Computed values

Within PBEsol with a finer k-mesh on r2SCAN+rVV10 geometries, a capacitor at V = 0 (film: wurtzite Al0.67Sc0.33N (0001), both electrodes: TiN (111) with Ti termination) (8 cation layers thick, ordered alloy with minority cations in zigzag chains, rock-salt TiN strained to match the film, abrupt interfaces, single domain) (remark: the same calculation in HSE06 missed its lab check; the electrode is strained by up to 5.6%) is found to have an electron barrier (interface that the polarization points away from) of 0.55 eV, an electron barrier (interface that the polarization points toward) of 1.51 eV, a hole barrier (interface that the polarization points away from) of 2.37 eV and a hole barrier (interface that the polarization points toward) of 1.40 eV.
a polar orthorhombic Hf0.5Zr0.5O2(111) thin film (space group Pca2_1) with platinum (111) top and bottom electrodes shorted together (ferroelectric: ordered alloy, 6 cation layers, single domain, electrodes: FCC Pt strained to the ferroelectric, interfaces: abrupt, polarization reference: cubic fluorite) was studied in LDA on r2SCAN+rVV10 geometries (remark: the same calculation in HSE06 missed its lab check; an electrode reconstructed), where its electron barrier (interface that the polarization points away from) equals 2.04 eV, its electron barrier (interface that the polarization points toward) equals 2.05 eV, its hole barrier (interface that the polarization points away from) equals 1.92 eV and its hole barrier (interface that the polarization points toward) equals 1.92 eV.
Within RPBE on r2SCAN+rVV10 geometries, a capacitor at V = 0 (film: wurtzite AlN (0001), both electrodes: TiN (111) with N termination) (tFE = 8 cation layers, TiN (rock salt) strained to the FE, abrupt interfaces, single domain) (remark: the same calculation in HSE06 missed its lab check; an electrode reconstructed; sensitive to the k-mesh) is found to have an electron barrier (interface that the polarization points away from) of 2.40 eV, an electron barrier (interface that the polarization points toward) of 2.78 eV, a hole barrier (interface that the polarization points away from) of 1.95 eV and a hole barrier (interface that the polarization points toward) of 1.57 eV.
Within LDA on r2SCAN+rVV10 geometries, a T-phase (P4mm) KNbO3 (001) layer between two grounded Al (001) contacts (16 cation planes thick, ending in NbO2 below and KO above, fcc Al strained to fit the film, abrupt single-domain model, polarized away from the top interface) (remark: the same calculation in HSE06 missed its lab check; an electrode reconstructed; sensitive to the k-mesh; carriers spilled into the film in r2SCAN+rVV10, so barriers and fields reflect a pinned band edge, not the interface) is found to have an electron barrier (interface that the polarization points away from) of -0.13 eV, an electron barrier (interface that the polarization points toward) of -0.44 eV, a hole barrier (interface that the polarization points away from) of 1.65 eV and a hole barrier (interface that the polarization points toward) of 1.96 eV.
(0001)-oriented wurtzite Al0.67Sc0.33N between shorted (110)-oriented molybdenum electrodes (8 cation planes thick, ordered alloy with zigzag chains of the rarer cation, bcc Mo strained to fit the film, abrupt single-domain model, with 1 N added for each outermost cation at its top interface, polarized away from the top interface) was studied in RPBE on r2SCAN+rVV10 geometries (remark: the same calculation in HSE06 missed its lab check; an electrode reconstructed), where its electron barrier (interface that the polarization points away from) equals 1.92 eV, its electron barrier (interface that the polarization points toward) equals 1.15 eV, its hole barrier (interface that the polarization points away from) equals 0.89 eV and its hole barrier (interface that the polarization points toward) equals 1.66 eV.
a shorted capacitor of wurtzite Al0.75Y0.25N (0001) between Si-ended NiSi2(111) electrodes (8 cation planes thick, ordered alloy with zigzag chains of the rarer cation, fluorite-type NiSi2 strained to fit the film, abrupt single-domain model) was studied in LDA on r2SCAN+rVV10 geometries (remark: the same calculation in HSE06 missed its lab check), where its electron barrier (interface that the polarization points away from) equals 1.21 eV, its electron barrier (interface that the polarization points toward) equals 0.89 eV, its hole barrier (interface that the polarization points away from) equals 1.55 eV and its hole barrier (interface that the polarization points toward) equals 1.88 eV.
Within PBEsol on r2SCAN+rVV10 geometries, a short-circuited TiN(111)/Hf0.5Zr0.5O2(001)/TiN(111) capacitor with a polar Pca2_1 film and Ti-terminated electrodes (8 cation planes thick, ordered alloy, rock-salt TiN strained to fit the film, abrupt single-domain model, polarization counted from cubic fluorite, with 1/2 O removed for each outermost cation at its top interface, polarized toward the top interface) (remark: the same calculation in HSE06 missed its lab check; the film became distorted at an interface) is found to have an electron barrier (interface that the polarization points away from) of 0.71 eV, an electron barrier (interface that the polarization points toward) of 0.53 eV, a hole barrier (interface that the polarization points away from) of 3.31 eV and a hole barrier (interface that the polarization points toward) of 3.49 eV.
Within TASK on r2SCAN+rVV10 geometries, the short-circuited Ru(0001)/Pca2_1-Hf0.5Zr0.5O2(111)/Ru(0001) heterostructure (6 cation planes thick, ordered alloy, hcp Ru strained to fit the film, abrupt single-domain model, polarization counted from cubic fluorite, with 1 O added for each outermost cation at its top interface, polarized away from the top interface) (remark: the same calculation in HSE06 missed its lab check) is found to have an electron barrier (interface that the polarization points away from) of 3.16 eV, an electron barrier (interface that the polarization points toward) of 2.43 eV, a hole barrier (interface that the polarization points away from) of 2.10 eV and a hole barrier (interface that the polarization points toward) of 2.83 eV.